Computed values

Within r2SCAN+rVV10 with HSE06 band edges, a vacancy on the Zn sublattice (V(Zn)) in ordered Cd₀.₅Zn₀.₅Te (P3m1, no. 156) is found to have an unpaired-electron count n_unp at a net charge of 0 of 0.00, an unpaired-electron count n_unp at a net charge of -1 of 1 and an unpaired-electron count n_unp at a net charge of -2 of 0.00.
The (10-14) surface of AgRuO3 (R-3) (ending in Ag over RuO) was studied in r2SCAN, where its atom-projected moment m of the Ru atoms closest to the surface equals 0.29 μB.
Antisite Cu on the In sublattice (Cu(In)) in In₂Cu₂Se₃S (C2, no. 5) (growth conditions giving the lowest defect formation energy) was studied in r2SCAN with HSE06 band edges (remark: further charges may be stable), where its defect formation energy at the valence band maximum (q = -1) equals 1.43 eV and its defect formation energy at the valence band maximum (q = -2) equals 1.93 eV.
Within r2SCAN, a neutral vacancy on the Mn sublattice (V(Mn)) in FeMnGe (P3̄m1, no. 164) (1b lattice site, (x, y, z) = (0, 0, 0.5), Mn-rich chemical potential limit) is found to have a formation energy without structural relaxation of 0.84 eV and a ΔM_net of 4.5 μB.
The (102̄) surface of Co₂K₆O₇ (P2₁/c, no. 14) (terminated by O over K) was studied in r2SCAN+U, where its atom-projected moment m of the O atoms closest to the surface equals 0.46 μB and its atom-projected moment m of the Co atoms closest to the surface equals 2.89 μB.
Within r2SCAN, the (011) surface of weberite-type TaY₃O₇ (C222₁, no. 20) (terminated by 2 O over O, from the bulk band edges) is found to have an ionisation energy of 6.53 eV.
The (100) surface of C₈H₁₂CoN₂O₄S (Pmc2₁, no. 26) (terminated by O over CoSO₂, from the bulk band edges) was studied in HSE06, where its electron affinity (EA) equals 3.65 eV.
Within HSE06, a vacancy of Si next to interstitial O in zinc-blende SiGe (F-43m) (an ordered alloy) (remark: v_Si–O_i(-1) can rearrange into a lower defect) is found to have an association energy (energy released on pairing) for (V(Si)-Oᵢ)⁻ from V(Si)⁻ + Oᵢ⁰ of 1.06 eV.
RaAs₂F₁₂ (P1, no. 1) was studied in r2SCAN+rVV10, where its calculated band-gap energy equals 6.38 eV.
Within HSE06, a configurationally random alloy of LuCo₀.₅V₀.₅O₃ (Pnma, no. 62) is found to have a calculated band-gap energy of 2.00 eV.
Within HSE06, interstitial Sb in Sr3AlSb3 (Cmce) is found to have a trap level Et − Ev (+/-) of 0.65 eV and a trap depth Ec − Et (+/-) of 0.37 eV.
A neutral vacancy on the Ru sublattice (V(Ru)) in RuCa₂O₄ (P2₁/c, no. 14) (ruthenium chemical potential at its upper limit) was studied in r2SCAN, where its formation energy without structural relaxation equals 5.81 eV and its ΔM_net equals 2 μB.
A vacancy on the Ca sublattice (V(Ca)) in Ca₃Ge₂P₄ (P2₁/c, no. 14) (4e position (0.22, 0.18, 0.01), grown under conditions most conducive to this defect) was studied in r2SCAN with HSE06 band edges (remark: further charges may be stable), where its defect formation energy at the valence band maximum (q = -2) equals 3.24 eV.
The (101̄1) surface of NiCsI₃ (P6₃/mmc, no. 194) (terminated by half a plane of I over CsI, from the bulk band edges) was studied in r2SCAN+U+rVV10, where its electron affinity (EA) equals 4.22 eV.
Within r2SCAN, the (100) surface of SnZr₃O₈ (P4̄3m, no. 215) (terminated by 2 O over ZrSn, from the bulk band edges) is found to have an electron affinity (EA) of 3.24 eV.
Within r2SCAN+rVV10 with HSE06 band edges, O vacancy in Ba(OH)I (Pnma) (in the growth that favours it most) is found to have an E_form (EF at midgap) of 1.46 eV.